First-principles data

Within r2SCAN meta-GGA, As at the Σ19 (116)[1-10] symmetric tilt grain boundary in bcc Mo (one solute atom per 0.61 nm²) (remark: not checked against measurements) is found to have a free-surface segregation energy from a substitutional site in bulk Mo (negative if bound) (solute left where the cleavage finds it) of -3.20 eV.

interfacial Ru in the Mo(110)/N-TiN(111) coincidence interface (N-terminated TiN) (0.98 nm² of interface per solute atom, surface cell ratio 14:13, relative rotation 0.8°, residual TiN strain 0.2% / -2.7%) was studied in r2SCAN meta-GGA (remark: not checked against measurements; an idealized interface, with no sites tried inside the TiN; the fracture surfaces are metastable), where its free-surface segregation energy from a substitutional site in bulk Mo (negative if bound) (solute on the Mo fracture surface) equals -1.01 eV.

Re at the coincidence interface of Mo(110) with N-terminated wurtzite AlN(000-1) (one solute atom per 0.84 nm², matched at 6:5 surface cells, rotated by 19.5°, AlN strained by 1.4% and -0.6%) was studied in r2SCAN meta-GGA (remark: not checked against measurements; an idealized interface, with no sites tried inside the AlN), where its free-surface segregation energy from a substitutional site in bulk Mo (negative if bound) (solute on the Mo fracture surface) equals 0.00 eV.

Within r²SCAN+rVV10, Si at the coincidence interface of Mo(110) with two sheets of graphene (one solute atom per 1.12 nm², matched at 16:22 surface cells, rotated by 6.2°, graphene strained by -0.1% and -2.6%) (remark: not checked against measurements; an idealized interface, with no sites tried inside the graphene) is found to have a free-surface segregation energy from a substitutional site in bulk Mo (negative if bound) (solute on the Mo fracture surface) of -1.31 eV.